Calculated properties

With r2SCAN on HSE06 geometries, we obtain for a vacancy–P defect pair (V_C–P_Si) in 3C-SiC (3C polytype, charge 0, spin 1/2, about Cs symmetry, nucleus: Si with 4 C at 1.88 to 1.89 Å, 3.05 Å from the atom with the most spin, mean of 2 alike) a Voronoi spin population of the atom of 0.011 electrons.

Calculations on a P–P defect pair (P_In–P_In) in cubic InP (space group No. 216) (charge +1, spin 1/2, about C1 symmetry, nucleus: In with 4 P at 2.54 to 2.67 Å, 2.55 Å from the atom with the most spin) with DD-PBE0 on HSE06 geometries (remark: this charge is never the stable one) yield a Voronoi spin population of the atom of 0.036 electrons.

With HSE06, we obtain for Tc on Hf's site in monoclinic HfO2 (space group P21/c) (charge -1, spin 1, about C1 symmetry, nucleus: Tc with 6 O at 2.00 to 2.23 Å, part of the defect and with the most spin) a Voronoi spin population of the atom of 1.697 electrons, a s-orbital spin population in the atom's PAW sphere of 0.007 electrons, a l = 1 component of the spin population in the atom's PAW sphere of 0.005 electrons, an integrated d spin density inside the atomic PAW sphere of 1.573 electrons and a f-projected spin magnetization within the atom's PAW sphere of 0.001 electrons.

Calculations on an O–S defect pair (Oᵢ–S_Ge) in diamond-cubic Ge (at the measured lattice, charge +1, spin 1/2, about C1 symmetry, nucleus: Ge with 4 Ge at 2.44 to 2.45 Å, 6.11 Å from the atom with the most spin) with DD-PBE0 on HSE06 geometries yield a Voronoi spin population of the atom of 0.020 electrons.

Calculations on a Si–F defect pair (Si_Hf–F_O) in HfZrO₄ (space group No. 7) (polar orthorhombic phase, Hf and Zr in alternate (001) planes, charge 0, spin 1/2, on the O site with 2 Hf and 1 Zr at a mean 2.11 Å, about C1 symmetry, nucleus: Si with 3 O at 1.68 to 1.72 Å, part of the defect and with the most spin) with PBEsol on HSE06 geometries (remark: this charge is never the stable one) yield a Voronoi spin population of the atom of 0.549 electrons.

With DD-PBE0 on HSE06 geometries, we obtain for a Fe–Ca defect pair (Fe_Ga–Ca_Ga) in β-Ga₂O₃ (space group No. 12) (charge +1, spin 3/2, on the Ga site with 6 O at a mean 2.00 Å and the Ga site with 6 O at a mean 2.00 Å, about C1 symmetry, nucleus: Fe with 6 O at 1.74 to 1.96 Å, part of the defect and with the most spin) (remark: the ground state is unsure) a Voronoi spin population of the atom of 2.838 electrons.

With PBEsol on HSE06 geometries, we obtain for a Zn-on-La substitution (Zn_La) in hexagonal La₂O₃ (charge 0, spin 1/2, about Cs symmetry, nucleus: La with 7 O at 2.34 to 2.79 Å, 2.75 Å from the atom with the most spin, mean of 2 alike) (remark: a lower, rearranged state exists) a Voronoi spin population of the atom of -0.005 electrons.

With r2SCAN on HSE06 geometries, we obtain for a Rh-on-Zn substitution (Rh_Zn) in wurtzite ZnO (space group No. 186) (charge +2, spin 1/2, about Cs symmetry, nucleus: Rh with 5 O at 1.89 to 2.05 Å, part of the defect and with the most spin) a Voronoi spin population of the atom of 0.596 electrons.

Calculations on a vacancy–P defect pair (V_O–P_Si) in HfSiO₄ (space group No. 141) (charge 0, spin 1/2, about Cs symmetry, nucleus: Hf with 7 O at 2.11 to 2.26 Å, with the most spin) with PBEsol on HSE06 geometries (remark: this charge is never the stable one) yield a Voronoi spin population of the atom of 0.319 electrons.

With DD-PBE0 on HSE06 geometries, we obtain for Cu on Y's site in cubic Y2O3 (space group Ia-3) (charge 0, spin 1, on the Y site with 6 O at a mean 2.28 Å, about S6 symmetry, nucleus: Cu with 6 O at 2.13 Å, part of the defect and with the most spin) a Voronoi spin population of the atom of 0.992 electrons.

With r2SCAN on HSE06 geometries, we obtain for Ge on C's site next to O on C's site in C (space group Fd-3m) (charge +1, spin 1/2, about Cs symmetry, nucleus: C with 4 C at 1.50 to 1.55 Å, 1.5 Å from the atom with the most spin) a Voronoi spin population of the atom of -0.011 electrons.

Calculations on a Ni-on-Ti substitution (Ni_Ti) in rutile TiO₂ (charge -2, spin 1, about D2h symmetry, nucleus: Ti with 6 O at 1.87 to 2.01 Å, 2.9 Å from the atom with the most spin, mean of 2 alike) with r2SCAN on HSE06 geometries yield a Voronoi spin population of the atom of 0.001 electrons.

Calculations on Se on As's site next to a vacancy of Ga in zinc-blende GaAs (space group F-43m) (charge 0, spin 1, about Cs symmetry, nucleus: Ga with 4 As at 2.46 to 2.48 Å, 4.52 Å from the atom with the most spin, mean of 2 alike) with r2SCAN on HSE06 geometries (remark: the ground state is unsure) yield a Voronoi spin population of the atom of 0.030 electrons.

With PBEsol on HSE06 geometries, we obtain for Hf on Zr's site next to Ta on Zr's site in monoclinic ZrO2 (space group P21/c) (charge 0, spin 1/2, about C1 symmetry, nucleus: Hf with 7 O at 2.05 to 2.26 Å, part of the defect, 3.45 Å from the atom with the most spin) a Voronoi spin population of the atom of 0.001 electrons.

With DD-PBE0 on HSE06 geometries, we obtain for a Se-on-N substitution (Se_N) in β-Si₃N₄ (charge -2, spin 1/2, on the N site with 3 Si at a mean 1.74 Å, about C1 symmetry, nucleus: Si with 3 N at 1.78 to 1.85 Å and 1 Si at 2.45 Å, 3.03 Å from the atom with the most spin) (remark: this charge is never the stable one) a Voronoi spin population of the atom of 0.087 electrons.

Calculations on an Y–P defect pair (Y_Zr–P_Si) in zircon-type ZrSiO₄ (charge +1, spin 1/2, about Cs symmetry, nucleus: O with 1 Si at 1.60 Å and 2 Zr at 2.15 to 2.30 Å, 2.67 Å from the atom with the most spin, mean of 2 alike) with r2SCAN on HSE06 geometries yield a Voronoi spin population of the atom of 0.061 electrons.

With HSE06, we obtain for a Mn-on-Si substitution (Mn_Si) in sinoite (Si₂N₂O) (charge -2, spin 5/2, about C1 symmetry, nucleus: Si with 1 O at 1.64 Å and 3 N at 1.65 to 1.75 Å, 3.07 Å from the atom with the most spin) a Voronoi spin population of the atom of 0.012 electrons, a s-orbital spin population in the atom's PAW sphere of 0.002 electrons, a l = 1 component of the spin population in the atom's PAW sphere of 0.003 electrons and an integrated d spin density inside the atomic PAW sphere of 0.003 electrons.

With r2SCAN on HSE06 geometries, we obtain for Al on Sn's site next to Nb on Sn's site in rutile SnO2 (space group P42/mnm) (charge +1, spin 1/2, about Cs symmetry, nucleus: Sn with 6 O at 2.01 to 2.22 Å, 2.22 Å from the atom with the most spin) a Voronoi spin population of the atom of -0.006 electrons.

With DD-PBE0 on HSE06 geometries, we obtain for a N–Hf defect pair (N_O–Hf_Al) in theta-Al₂O₃ (space group No. 12) (charge -1, spin 1/2, on the Al site with 6 O at a mean 1.93 Å and the O site with 4 Al at a mean 1.93 Å, about Cs symmetry, nucleus: Hf with 1 N at 2.02 Å and 5 O at 2.04 to 2.29 Å, part of the defect and with the most spin) a Voronoi spin population of the atom of 0.374 electrons.

With DD-PBE0 on HSE06 geometries, we obtain for a Zr–Ti defect pair (Zr_Al–Ti_Al) in 2H-AlN (charge +1, spin 1/2, about Cs symmetry, nucleus: Ti with 4 N at 1.94 to 2.07 Å, part of the defect and with the most spin) a Voronoi spin population of the atom of 0.801 electrons.

With HSE06, we obtain for a Ge-on-P substitution (Ge_P) in zinc blende GaP (space group No. 216) (charge 0, spin 1/2, about C1 symmetry, nucleus: P with 4 Ga at 2.35 to 2.37 Å, 3.91 Å from the atom with the most spin) (remark: sensitive to the k-mesh) a Voronoi spin population of the atom of 0.049 electrons, a s-orbital spin population in the atom's PAW sphere of 0.002 electrons, a l = 1 component of the spin population in the atom's PAW sphere of 0.029 electrons and an integrated d spin density inside the atomic PAW sphere of 0.001 electrons.

Calculations on a Zn–S defect pair (Zn_Si–S_Si) in diamond cubic Si (charge +1, spin 1/2, about Cs symmetry, nucleus: Si with 3 Si at 2.32 to 2.36 Å and 1 Zn at 2.41 Å, with the most spin, mean of 2 alike) with DD-PBE0 on HSE06 geometries (remark: probably depends on the cell's size) yield a Voronoi spin population of the atom of 0.121 electrons.

Calculations on a Fe-on-Si substitution (Fe_Si) in zinc blende SiGe (an ordered alloy, charge -2, spin 2, about Td symmetry, nucleus: Fe with 4 Ge at 2.43 Å, part of the defect and with the most spin) with HSE06 yield a Voronoi spin population of the atom of 3.888 electrons, a s-orbital spin population in the atom's PAW sphere of 0.030 electrons, a l = 1 component of the spin population in the atom's PAW sphere of 0.122 electrons and an integrated d spin density inside the atomic PAW sphere of 3.433 electrons.

With PBEsol on HSE06 geometries, we obtain for a Sn–S defect pair (Sn_Si–S_O) in α-quartz SiO₂ (charge -1, spin 1/2, about C1 symmetry, nucleus: Sn with 3 O at 1.98 to 2.01 Å and 1 S at 2.49 Å, part of the defect and with the most spin) a Voronoi spin population of the atom of 0.364 electrons.

Calculations on As on N's site next to Fe on Ga's site in wurtzite GaN (space group P63mc) (charge -1, spin 2, about C1 symmetry, nucleus: Fe with 3 N at 1.98 to 2.08 Å and 1 As at 2.31 Å, part of the defect and with the most spin) with r2SCAN on HSE06 geometries yield a Voronoi spin population of the atom of 3.414 electrons.